Calculated properties

formula & system & theory & remark & result \\
\hline
three-step thermal ALD of Mo on the Mo(321) surface with sequential MoOCl$_{4}$, O$_{2}$ and H$_{2}$ exposures & doses: 10 Pa for 2 s then 100 Pa for 10 s then 100 Pa for 10 s, with 5 s purges & a mean-field microkinetic model on rev-vdW-DF2 (worse than guessing on published processes) & this model missed its lab check; every site acts as a step edge in the model; saturation is unsure, as dense layers rebuild the surface; no growth of Mo, with solid MoO2 favoured; that may be false, as this functional puts deposition too far uphill & net GPC (Mo, 100 °C) 0.00 atoms/nm²; net GPC (Mo, 200 °C) 0.00 atoms/nm²; net GPC (Mo, 300 °C) 0.00 atoms/nm²; net GPC (Mo, 400 °C) 0.00 atoms/nm² \\
thermal ALD of MoSi2 on Si-terminated tetragonal MoSi2(112) from MoH2Cp2, then SiHCl3, then H2 & doses: 10 Pa for 2 s then 100 Pa for 10 s then 100 Pa for 10 s, with 5 s purges & a mean-field microkinetic model on rev-vdW-DF2 (worse than guessing on published processes) & this model missed its lab check; growth from the precursor alone may be false; the model has no sink for the precursor's carbon, so any that stays limits growth; no growth of MoSi2; that may be false, as this functional puts deposition too far uphill & net GPC (Mo, 100 °C) 0.00 atoms/nm²; net GPC (Si, 100 °C) 0.00 atoms/nm² \\
thermal ALD of Mo3Si on Si-terminated Mo3Si(110) from Mo((CH3)3CN)2(N(CH3)2)2, then SiH3Cl & doses: 10 Pa for 2 s then 100 Pa for 10 s, with 5 s purges & a mean-field microkinetic model on r²SCAN+rVV10//rev-vdW-DF2 (worse than guessing on published processes) & this model missed its lab check; growth from the precursor alone may be false; the model has no sink for the precursor's carbon, so any that stays limits growth; some by-products' volatility is assumed; saturation is unsure, as dense layers rebuild the surface; no growth of Mo3Si, with solid Si3N4 favoured; that may be false, as this functional puts deposition too far uphill & net GPC (Mo, 200 °C) 0.00 atoms/nm²; net GPC (Si, 200 °C) 0.00 atoms/nm² \\